Simulation summary

Compound	Case	Theory	Remark	Result
amorphous multicomponent oxide with In, Ga and Zn cations in a mole ratio of 1:1:2	Ga atom (bonded to 5 O; to 4 O without the defect; 3.14 Å from the defect) at an O vacancy with one H 3.1 Å away (charge -1; as H on metal; the missing O was bonded to 2 Ga and 1 Zn; the metals nearest to the vacant site are In at 1.8 Å, Zn at 2.1 Å, Ga at 2.7 Å, In at 3.0 Å and Ga at 3.1 Å)	HSE06 on r2SCAN geometries	such values missed their lab check; a learned potential made the glass; it may ionize in a larger cell; metals trap two of the electrons, and in HSE06 such forms are almost never as stable as charge +1	nuclear quadrupole coupling constant C_Q of ⁷¹Ga 17.7 MHz
amorphous In-Ga-O with In:Ga = 1:1	Ga atom (bonded to 4 O; 3.64 Å from the defect) at an O vacancy holding one H (charge +1; as H on metal; the missing O was bonded to 1 In and 2 Ga; nearest metals Ga at 1.9 Å, In at 2.2 Å, Ga at 2.4 Å, Ga at 2.9 Å and Ga at 3.5 Å)	DFT-r2SCAN	such values missed their lab check; a learned potential made the glass; the sign means little, as η is near 1	nuclear quadrupole coupling constant C_Q of ⁷¹Ga 9.4 MHz; asymmetry parameter η of the electric field gradient tensor 1
amorphous Ga-Zn-O with Ga:Zn = 2:1	Ga atom (bonded to 4 O at 1.83 to 1.89 Å) (the 3rd highest in coupling of 3 such), pristine structure from quench run 7	DFT-r2SCAN	such values missed their lab check; a learned potential made the glass	nuclear quadrupole coupling constant C_Q of ⁷¹Ga -9.9 MHz; asymmetry parameter η of the electric field gradient tensor 0.85
amorphous Ga-Zn-O with Ga:Zn = 1:2	Ga atom (bonded to 4 O; 3.97 Å from the defect) at an O vacancy (charge 0; the missing O was bonded to 1 Ga and 2 Zn; nearest metals Zn at 1.3 Å, Ga at 1.6 Å, Zn at 2.2 Å, Zn at 3.4 Å and Ga at 3.4 Å)	LAK on r2SCAN geometries	such values missed their lab check; a learned potential made the glass	nuclear quadrupole coupling constant C_Q of ⁷¹Ga 11.4 MHz
amorphous multicomponent oxide with In, Ga and Zn cations in a mole ratio of 1:3:2	Ga atom (bonded to 5 O at 1.88 to 2.01 Å), pristine structure from quench run 8	HSE06 on r2SCAN geometries	such values missed their lab check; a learned potential made the glass	nuclear quadrupole coupling constant C_Q of ⁷¹Ga 24.8 MHz
amorphous Ga-Zn-O with Ga:Zn = 5:1	Ga atom (bonded to 5 O; 3.63 Å from the defect) at an O vacancy holding one H (charge -1; as H on metal; the missing O was bonded to 2 Ga and 1 Zn; nearest metals Ga at 1.4 Å, Ga at 1.8 Å, Zn at 2.8 Å, Ga at 3.2 Å and Ga at 3.3 Å)	DFT-r2SCAN	such values missed their lab check; a learned potential made the glass; metals trap two of the electrons	nuclear quadrupole coupling constant C_Q of ⁷¹Ga 14.0 MHz; asymmetry parameter η of the electric field gradient tensor 0.73
amorphous multicomponent oxide with In, Ga and Zn cations in a mole ratio of 4:1:1	Ga atom (bonded to 4 O at 1.84 to 1.88 Å), pristine structure from quench run 7	DFT-r2SCAN	such values missed their lab check; a learned potential made the glass	nuclear quadrupole coupling constant C_Q of ⁷¹Ga 12.3 MHz; asymmetry parameter η of the electric field gradient tensor 0.76
amorphous multicomponent oxide with In, Ga and Zn cations in a mole ratio of 2:3:1	Ga atom (bonded to 4 O; to 5 O without the defect; 2.80 Å from the defect) at an O vacancy (charge 0; the missing O was bonded to 1 In and 2 Ga; nearest metals Ga at 1.6 Å, In at 1.7 Å, Ga at 2.8 Å, Ga at 3.2 Å and Ga at 3.6 Å)	DFT-r2SCAN	such values missed their lab check; a learned potential made the glass; includes a lasting rearrangement of the glass	nuclear quadrupole coupling constant C_Q of ⁷¹Ga -16.4 MHz; asymmetry parameter η of the electric field gradient tensor 0.64
amorphous multicomponent oxide with In, Ga and Zn cations in a mole ratio of 5:1:3	Ga atom (bonded to 4 O; 2.89 Å from the defect) at an O vacancy with one H 2.4 Å away (charge -1; as H on metal; the missing O was bonded to 2 In, 1 Ga and 1 Zn; the metals nearest to the vacant site are In at 1.5 Å, In at 1.8 Å, Zn at 2.6 Å, Ga at 2.9 Å and Zn at 3.7 Å)	LAK on r2SCAN geometries	such values missed their lab check; a learned potential made the glass; it may ionize in a larger cell; metals trap two of the electrons, and in HSE06 such forms are almost never as stable as charge +1	nuclear quadrupole coupling constant C_Q of ⁷¹Ga 20.0 MHz
amorphous In-Ga-O with In:Ga = 2:1	Ga atom (bonded to 4 O at 1.79 to 1.89 Å), pristine structure from quench run 3	HSE06 on r2SCAN geometries	such values missed their lab check; a learned potential made the glass	nuclear quadrupole coupling constant C_Q of ⁷¹Ga -23.5 MHz
amorphous multicomponent oxide with In, Ga and Zn cations in a mole ratio of 2:1:2	Ga atom (bonded to 5 O at 1.82 to 2.22 Å), pristine structure from quench run 6	DFT-r2SCAN	such values missed their lab check; a learned potential made the glass	nuclear quadrupole coupling constant C_Q of ⁷¹Ga 34.9 MHz; asymmetry parameter η of the electric field gradient tensor 0.38
amorphous multicomponent oxide with In, Ga and Zn cations in a mole ratio of 2:1:3	Ga atom (bonded to 4 O; 3.95 Å from the defect) at an O vacancy holding one H (charge -1; as H on metal; the missing O was bonded to 1 In and 3 Zn; nearest metals Zn at 2.0 Å, Zn at 2.2 Å, In at 2.2 Å, Zn at 2.4 Å and Zn at 3.2 Å)	HSE06 on r2SCAN geometries	such values missed their lab check; a learned potential made the glass; it may ionize in a larger cell; metals trap two of the electrons, and in HSE06 such forms are almost never as stable as charge +1	nuclear quadrupole coupling constant C_Q of ⁷¹Ga 16.3 MHz
amorphous multicomponent oxide with In, Ga and Zn cations in a mole ratio of 1:3:6	Ga atom (bonded to 4 O; 3.33 Å from the defect) at interstitial H (charge -1; as H on metal; nearest metals Zn at 1.6 Å, Zn at 1.7 Å, Zn at 2.8 Å, Zn at 2.8 Å and Ga at 2.9 Å)	HSE06 on r2SCAN geometries	such values missed their lab check; a learned potential made the glass; usually not the lowest form at this charge; includes a lasting rearrangement of the glass	nuclear quadrupole coupling constant C_Q of ⁷¹Ga 19.2 MHz
amorphous In-Ga oxide (In:Ga = 1:5)	Ga atom (bonded to 5 O; 3.78 Å from the defect) at an O vacancy (charge 0; the missing O was bonded to 1 In and 2 Ga; nearest metals In at 1.4 Å, Ga at 1.5 Å, Ga at 2.5 Å, In at 3.4 Å and Ga at 3.6 Å)	LAK on r2SCAN geometries	such values missed their lab check; a learned potential made the glass; the sign means little, as η is near 1	nuclear quadrupole coupling constant C_Q of ⁷¹Ga -5.7 MHz
amorphous Ga$_{2}$O$_{3}$	Ga atom (bonded to 4 O at 1.82 to 1.88 Å), pristine structure from quench run 7	DFT-r2SCAN	such values missed their lab check; a learned potential made the glass	nuclear quadrupole coupling constant C_Q of ⁷¹Ga 30.4 MHz; asymmetry parameter η of the electric field gradient tensor 0.38
amorphous multicomponent oxide with In, Ga and Zn cations in a mole ratio of 1:1:4	Ga atom (bonded to 4 O; 3.08 Å from the defect) at an O vacancy holding two H (charge 0; as two H on metals; the missing O was bonded to 2 In and 2 Zn; nearest metals In at 2.0 Å, Zn at 2.1 Å, Zn at 2.2 Å, In at 2.9 Å and Ga at 3.1 Å)	DFT-r2SCAN	such values missed their lab check; a learned potential made the glass	nuclear quadrupole coupling constant C_Q of ⁷¹Ga 20.1 MHz; asymmetry parameter η of the electric field gradient tensor 0.26
amorphous In-Ga-O with In:Ga = 1:2	Ga atom (bonded to 5 O at 1.86 to 2.05 Å), pristine structure from quench run 6	DFT-r2SCAN	such values missed their lab check; a learned potential made the glass	nuclear quadrupole coupling constant C_Q of ⁷¹Ga 22.1 MHz; asymmetry parameter η of the electric field gradient tensor 0.06
amorphous multicomponent oxide with In, Ga and Zn cations in a mole ratio of 2:1:1	Ga atom (bonded to 4 O; 3.96 Å from the defect) at an O vacancy (charge 0; the missing O was bonded to 1 In and 2 Ga; nearest metals In at 1.6 Å, Ga at 1.7 Å, Ga at 2.2 Å, Zn at 3.4 Å and Zn at 3.5 Å)	LAK on r2SCAN geometries	such values missed their lab check; a learned potential made the glass	nuclear quadrupole coupling constant C_Q of ⁷¹Ga -11.9 MHz
amorphous Ga-Zn-O with Ga:Zn = 1:1	Ga atom (bonded to 4 O; 3.66 Å from the defect) at interstitial H (charge +1; as a hydroxyl; nearest metals Zn at 2.3 Å, Ga at 2.3 Å, Zn at 2.4 Å, Ga at 2.6 Å and Ga at 2.6 Å)	LAK on r2SCAN geometries	such values missed their lab check; a learned potential made the glass	nuclear quadrupole coupling constant C_Q of ⁷¹Ga -8.8 MHz
amorphous In-Ga-Zn oxide (In:Ga:Zn = 1:4:1)	Ga atom (bonded to 4 O; 3.32 Å from the defect) at interstitial H (charge -1; as a hydroxyl; nearest metals Zn at 2.7 Å, In at 2.7 Å, In at 3.1 Å, Zn at 3.2 Å and Ga at 3.3 Å)	DFT-r2SCAN	such values missed their lab check; a learned potential made the glass; metals trap two of the electrons, and in HSE06 such forms are almost never as stable as charge +1	nuclear quadrupole coupling constant C_Q of ⁷¹Ga 22.5 MHz; asymmetry parameter η of the electric field gradient tensor 0.78
amorphous multicomponent oxide with In, Ga and Zn cations in a mole ratio of 3:2:1	Ga atom (bonded to 4 O; 2.79 Å from the defect) at interstitial H (charge -1; as a hydroxyl; nearest metals Ga at 2.4 Å, In at 2.7 Å, Ga at 2.8 Å, Ga at 3.0 Å and Ga at 3.0 Å)	HSE06 on r2SCAN geometries	such values missed their lab check; a learned potential made the glass; metals trap two of the electrons, and in HSE06 such forms are almost never as stable as charge +1; the sign means little, as η is near 1	nuclear quadrupole coupling constant C_Q of ⁷¹Ga -13.3 MHz
amorphous Ga-Zn-O with Ga:Zn = 1:5	Ga atom (bonded to 4 O at 1.83 to 1.89 Å), pristine structure from quench run 3	HSE06 on r2SCAN geometries	such values missed their lab check; a learned potential made the glass	nuclear quadrupole coupling constant C_Q of ⁷¹Ga -13.3 MHz
amorphous multicomponent oxide with In, Ga and Zn cations in a mole ratio of 1:2:1	Ga atom (bonded to 5 O at 1.83 to 2.28 Å), pristine structure from quench run 7	DFT-r2SCAN	such values missed their lab check; a learned potential made the glass	nuclear quadrupole coupling constant C_Q of ⁷¹Ga 16.1 MHz; asymmetry parameter η of the electric field gradient tensor 0.85